Simulation summary

amorphous phase of In-Ga-Zn-O with 3:1:1 cation stoichiometry, O atom (bonded to 2 In and 1 Ga; 1.76 Å from the defect) at interstitial H (charge -1; as a hydroxyl; nearest metals Zn at 2.6 Å, In at 2.9 Å, In at 2.9 Å, Ga at 3.0 Å and In at 3.1 Å) by LAK on r2SCAN geometries (remark: such values missed their lab check; a learned potential made the glass; it may ionize in a larger cell; metals trap two of the electrons, and in HSE06 such forms are almost never as stable as charge +1) => quadrupole coupling C_Q of ¹⁷O 3.05 MHz
penetration of atomic carbon into the silicon-terminated (021) surface of ZrSi2, axes c < a < b, 1.6 C atoms/nm², from the most stable surface site to the most stable site within 2.58 Å below the surface by r2SCAN+rVV10 + harmonic transition-state theory on rescaled rev-vdW-DF2 geometries and vibrations (remark: not checked against measurements) => log10 of the rate constant in s⁻¹ (200 °C) -7.0, log10 of the rate constant in s⁻¹ (300 °C) -3.5, log10 of the rate constant in s⁻¹ (400 °C) -1.0
bare (-111) surface of monoclinic ZrO2, surface Zr atom (bonded to 6 O, and to O and C of the adsorbate; 0.9 Å below the adsorbate-free surface's top heavy atom) beside intact adsorbed CO2, θ = 0.75 nm⁻² by r2SCAN ΔSCF on r2SCAN+rVV10 geometries (remark: its lab check passed, but had no case like this; its calibration, in a metal, may not carry over; less sure for a transition metal in a compound) => core-level Zr 3d5/2 binding energy (from the vacuum level of the adsorbate-free surface, calibrated to one measured line) 186.97 eV
α-cristobalite SiO2(101) surface with 4.9 single silanol groups per nm², band of the umbrella of CH3 bonded to Si (3 modes per cell) at the reacting site before the step O-SiMe3* + AlCl3 → O-AlCl2* + SiMe3Cl (earlier: SiMe3(NMe2) binds at O-H and loses NMe2 as HNMe2), simulation cell of 1.6 nm² by r2SCAN+rVV10 (remark: not checked against measurements) => infrared intensity (per cell, field normal to the surface) 20 km/mol
Sb-doped α-Ga2O3 (R-3c) with 3.12% of the Ga sites substituted (1.3×10²¹ cm⁻³), periodically repeated neutral dopants, lattice constants fixed at the undoped r2SCAN values, no SOC by LAK on r2SCAN geometries (remark: not checked against measurements) => calculated mean energy of the impurity band in the gap (above the valence band edge) 2.78 eV, calculated bottom of the impurity band in the gap (above the valence band edge) 2.54 eV, calculated top of the impurity band in the gap (above the valence band edge) 2.83 eV, filling of the impurity band in the gap 100 %, share on Sb of the impurity band in the gap 36 %, share on Sb's neighbors of the impurity band in the gap 52 %
amorphous In-Ga-Zn oxide (In:Ga:Zn = 2:1:3), O atom (bonded to 1 In, 1 Ga and 2 Zn; to 1 In, 1 Ga and 3 Zn without the defect; 3.08 Å from the defect) at interstitial H (charge -1; as a hydroxyl; nearest metals Zn at 2.5 Å, In at 2.7 Å, Zn at 2.7 Å, Zn at 2.8 Å and In at 3.1 Å) by r2SCAN (remark: such values missed their lab check; a learned potential made the glass; metals trap two of the electrons, and in HSE06 such forms are almost never as stable as charge +1; includes a lasting rearrangement of the glass) => quadrupole coupling C_Q of ¹⁷O 2.37 MHz, field-gradient asymmetry η 0.45
cluster of 6 cobalt atoms on a bare (10-10)-oriented wurtzite ZnO substrate by r2SCAN+rVV10 (remark: this method missed its lab check; reactions weren't searched for, so a lower one may exist) => energy of a form that breaks surface bonds, relative to the lowest intact form -0.32 eV
Al(CH3)3 on Al/Sc-terminated Al3Sc(111) with 4.3 preadsorbed N(CH3)2 per nm², A = 1.16 nm² by r2SCAN+rVV10//rev-vdW-DF2 (remark: the same calculation in rev-vdW-DF2 missed its lab check on clean surfaces; the surface itself rearranges) => adsorption energy (negative if bound) -0.92 eV
single O atom inserted into amorphous Ta36Si14N50, one simulated sample, most stable site, local environment of Ta at 2.09, 2.23, 2.26 and 2.42 Å, neglecting zero-point motion by RPBE on rescaled r2SCAN geometries (remark: not checked against measurements; a cell of the glass isn't fully settled; a most stable site has a host atom moved to another place, and a lower one may have been missed; a learned potential made the glass) => solution energy at the most stable site (per atom, from triplet O2 gas) -3.63 eV
wurtzite GaN (P6_3mc), lithium–calcium complex (Li(Ga)–Ca(Ga)), charge -2, spin 1/2, about Cs symmetry, nucleus: Ga with 4 N at 1.92 to 1.96 Å, 4.65 Å from the atom with the most spin, mean of 2 alike by HSE06 (remark: the isotropic part lacks core polarization) => isotropic ⁶⁹Ga hyperfine coupling a 2.34 MHz, axial ⁶⁹Ga hyperfine coupling b (A∥ = a + 2b) 1.70 MHz
lone Fe adatom on stepped Ag(111) at the B step (triangular microfacet) by transition-state theory on RPBE with r2SCAN+rVV10's prefactor (remark: the same calculation in r2SCAN+rVV10 missed its lab check on barriers; only a scale, as the barrier is under 3 kT) => rate per path of hopping on the terrace (25 °C) 2.1e+11 s⁻¹, rate per path of hopping on the terrace (100 °C) 3.4e+11 s⁻¹, rate per path of hopping on the terrace (250 °C) 5.7e+11 s⁻¹, rate per path of hopping on the terrace (400 °C) 7.6e+11 s⁻¹
amorphous In-Zn-O with In:Zn = 5:1, In atom (bonded to 5 O; 3.60 Å from the defect) at an O vacancy (charge +2; the missing O was bonded to 4 In; nearest metals In at 1.8 Å, In at 2.4 Å, In at 2.9 Å, In at 3.0 Å and Zn at 3.2 Å) by HSE06 on r2SCAN geometries (remark: such values missed their lab check, which had only other elements; a learned potential made the glass) => quadrupole coupling C_Q of ¹¹⁵In -121 MHz